DFT results

PBEsol predicts that ZrHfO4 in Pmmn, No. 59 (ε_biax = +1.5% in the (001) plane) has an average volume per atom of 11.2 Å³ per atom.